First-principles data

amorphous In-Ga oxide (In:Ga = 1:2), In atom (with a share of the trapped electrons; neighbours O at 2.17, 2.23, 2.32 and 2.55 Å; nearest metal In at 2.86 Å; 4.03 Å from the defect) at an O vacancy holding one H (charge -1; as H on metal; the missing O was bonded to 3 Ga; nearest metals Ga at 1.9 Å, Ga at 2.1 Å, Ga at 2.4 Å, Ga at 2.7 Å and Ga at 3.4 Å) / HSE06 ΔSCF on r²SCAN geometries (remark: not checked against measurements; a learned potential made the glass; it may ionize in a larger cell; metals trap two of the electrons, and in HSE06 such forms are almost never as stable as charge +1; without the cell's charged background, about 0.2 eV higher per unit of positive charge) / In 3d core-level binding energy shift relative to the In average in the defect-free film -0.61 eV
a-In–Ga–Zn–O with cation ratio In:Ga:Zn = 2:1:3, In atom (neighbours O at 2.08, 2.13, 2.16, 2.18, 2.29 and 2.33 Å; nearest metal In at 3.14 Å), defect-free, quenched sample 5 / LAK ΔSCF on r²SCAN geometries (remark: not checked against measurements; a learned potential made the glass) / In 3d core-level binding energy shift relative to the In average in the defect-free film -0.28 eV
a-In–Ga–Zn–O with cation ratio In:Ga:Zn = 4:1:1, In atom (with a share of the trapped electrons; neighbours O at 2.09, 2.13 and 2.16 Å; nearest metal In at 2.85 Å; 2.69 Å from the defect) at interstitial H (charge -1; as a hydroxyl; nearest metals Ga at 2.4 Å, In at 2.7 Å, In at 2.7 Å, In at 2.9 Å and In at 3.1 Å) / r²SCAN ΔSCF (remark: not checked against measurements; a learned potential made the glass; metals trap two of the electrons, and in HSE06 such forms are almost never as stable as charge +1; includes a lasting rearrangement of the glass; without the cell's charged background, about 0.2 eV higher per unit of positive charge) / In 3d core-level binding energy shift relative to the In average in the defect-free film 0.61 eV